Calculations on Si on C's site near the interface of nitrided SiO2 on 4H-SiC(11-20) (3.8 Å into the 4H-SiC from interface 2, at a site bonded to 4 Si) with HSE06 (remark: one site in one model; this method missed its lab check) yield an effective correlation energy U_eff at charge state +1 of 0.49 eV. Calculations on the Co$_{\mathrm{i}}$ defect in AlGaSb$_{2}$ [P-4m2] (ordered alloy) with r2SCAN+rVV10 with HSE06 band edges (remark: a lower state may be missing; spin-orbit coupling matters here, and is left out; less sure for a partly filled d or f shell) yield an E(+/0) - E$_{VBM}$ of 0.99 eV and an E$_{CBM}$ - E(+/0) of 0.10 eV. Calculations on the first transition state in the aqueous cleavage of the Si-O bond of Si(CH2NH2)(OH)2-OSiH3 (a cluster model of a low-k film or a silane's monolayer) by H3PO4 (3 further explicit waters, etchant at 1 mol/L, associative path; at this point: Si-O forms) with ωB97M-V/SMD//B3LYP-D4 yield a WBI of the Si–O bond to the leaving group of 0.63, an IAO partial charge of the central Si of 1.79 e, an intrinsic atomic orbital (IAO) charge of the departing oxygen of -1.03 e and a Wiberg bond index (WBI) for the incipient Si–O bond of 0.23. With DD-RSH-CAM, we obtain for the Se$_{\mathrm{O}}$ defect in trigonal YOF (remark: a charge may not be stable; the carriers may be the host's own; the host's gap may be too wide) an E(0/−) - E$_{VBM}$ of 7.22 eV, an E$_{CBM}$ - E(0/−) of 1.31 eV, an E(−/2−) - E$_{VBM}$ of 7.44 eV, an E$_{CBM}$ - E(−/2−) of 1.09 eV, an E(2−/3−) - E$_{VBM}$ of 7.68 eV and an E$_{CBM}$ - E(2−/3−) of 0.84 eV. Calculations on single Pb atom on suspended single-layer 1T-HfS$_{2}$ with one V_S in the top face with r2SCAN+rVV10 (remark: this method missed its lab check) yield a depth of the deepest binding site below the free-atom energy (positive if bound) of 2.92 eV, a transition-state energy relative to the isolated atom, for passage through the sheet of 1.79 eV, an E$_{f}$ at the lowest-energy site (μ_Pb = bulk Pb) of 0.18 eV, a formation energy of the pass-through transition state, referenced to bulk Pb of 4.89 eV, a lowest-energy-site energy with respect to an adatom on the pristine monolayer of -1.08 eV and an energy relative to an adatom on the pristine sheet at the transition state for passing through of 3.63 eV. With r2SCAN+rVV10, we obtain for the etch step *Re + *O → ReO(g) (the Re is an adatom, and takes O from the terrace) on O-covered Re(0001) (1.0 O atoms per nm² on the terrace) (1.05 nm^2 surface supercell) (remark: the open-shell product is less sure) a ZPE correction to ΔE$_{r}$ to the separated products of -0.06 eV. With LDA, we obtain for the antipolar Pbca phase of HfO$_{2}$ with Ho substituted on 6.25% of the cation sites and 1.56% of the O sites vacant for charge compensation (stress-free, Hf$_{30}$Ho$_{2}$O$_{63}$ SQS supercell, one configuration) (remark: not checked against measurements) a relative energy with respect to the ferroelectric Pca2_1 phase of -10.7 meV per formula unit. Calculations on an unsupported 1.23-nm-thick nanosheet with (100) faces, made of Ni$_{2}$Si [Pnma] (30 atomic planes thick, nickel outermost on each side, initially 0.63 Å from the nickel plane beneath) with r2SCAN yield a relaxed interlayer distance between layers 1 and 2 from the top of 0.656 angstrom, a relaxed d_2,3 (top layer = 1, negative for inverted layer order) of -0.008 angstrom and a relaxed d_3,4 (top layer = 1, negative for inverted layer order) of -0.056 angstrom. With PBE0-D3(BJ)/SMD//B3LYP-D4 with 12 explicit outer waters, we obtain for the aqueous equilibrium [Pd(H2O)4]²⁺ + Br⁻ ⇌ [PdBr(H2O)3]⁺ + H2O (remark: the same calculation in ωB97M-V/SMD missed its lab check; the method's mean absolute error on like measurements is 3.3 log units; a structure keeps a stray imaginary mode) a base-10 logarithm of the binding constant K at 25 °C of 5.5. With RPBE//rev-vdW-DF2, we obtain for the reaction Mo(CH2CHCH2)Cp(CO)2* → Mo(CH2CCH2)Cp(CO)2* + H* on Mo(321) precovered with 10.8 H per nm² (cell cross-section 1.67 nm^2) (remark: the barrier may be too low, as DFT didn't follow the whole path; the top lies below the separated reactants or products) a saddle-point energy with respect to the gaseous reactant of 0.40 eV. Calculations on the Y$_{\mathrm{Zr}}$-Nb$_{\mathrm{Zr}}$ complex in monoclinic ZrO$_{2}$ (energetically preferred configuration in each charge state) with DD-r2SCAN (remark: the supercell may bias an open shell's anisotropy; not checked against measurements) yield a P$_{min}$ (q = -1, E$_{F}$ at VBM), lowest principal value of the elastic dipole tensor P$_{ij}$ (P > 0 for expansion) of 3.1 eV, an intermediate principal value of the elastic dipole tensor (positive = expansive) for charge state -1, Fermi level at the VBM of 5.1 eV and a highest elastic dipole principal value for the defect with charge -1, Fermi level at the top of the valence band (expansion positive) of 9.0 eV. Calculations on the H$_{\mathrm{i}}$-Y$_{\mathrm{Hf}}$ complex in HfO$_{2}$ [Pca2$_{1}$] (q = -1, S = 1/2, approximately C1 symmetry) with DD-PBE0 on HSE06 geometries (remark: this charge is never the stable one; the electron may be partly the host's own) yield a sum of H atomic spin populations of 0.47 electrons, a sum of Hf atomic spin populations of 0.09 electrons, a sum of O atomic spin populations of 0.45 electrons and a sum of Y atomic spin populations of 0.00 electrons. With HISS, we obtain for oxygen interstitial close to the amorphous HfO$_{2}$/amorphous InGaZn$_{4}$O$_{7}$ interface (site in a-InGaZn$_{4}$O$_{7}$ at 0.5 Å from interface no. 1, bound to 2 O in the +2 state and to 2 Hf plus 1 Zn in the -2 state) (remark: one site in one model; includes a wider rearrangement of the stack; the defect moves or rebonds away from this site; the same calculation in HSE06 missed its lab check) a defect level (0/-2) above E$_{V}$ of a-InGaZn$_{4}$O$_{7}$ of 2.54 eV. With ωB97M(2) with measured sublimation enthalpies, we obtain for the reaction Cu(hfac)(vtms)(g) + 1/2 CH3CH2OH(g) → Cu(s) + Hhfac(g) + vtms(g) + 1/2 CH3CHO(g) (Hhfac: hexafluoroacetylacetone (enol), hfac: hexafluoroacetylacetonate, vtms: vinyltrimethylsilane, SiC5H12) (remark: the same calculation in ωB97M-V missed its lab check) a ΔH(298 K) of reaction of 0.76 eV. Calculations on AlClF* dissociation to AlF* + Cl* on the (110) face of Al-terminated D0₂₃ (ZrAl3-type) ZrAl$_{3}$ with r2SCAN+rVV10//rev-vdW-DF2 (remark: this method puts whole depositions too far uphill) yield an energy of reaction with all species adsorbed separately of 0.21 eV. Calculations on HfO$_{2}$:Sc (Pca2₁, 12.5% cation-site substitution, 3.12% of O sites vacant for charge balance) (Hf$_{28}$Sc$_{4}$O$_{62}$ SQS (one configuration), (001) film strained biaxially by 0%, collective polarization reversal with role reversal of polar and spacer layers) with LDA (remark: the same calculation in r2SCAN+rVV10 missed its lab check; real films switch at far lower fields) yield an intrinsic coercive field for forward switching, from the steepest slope of the energy path of 10.6 MV/cm and an E$_{c}$ (intrinsic, max. path slope, backward) of 12.5 MV/cm.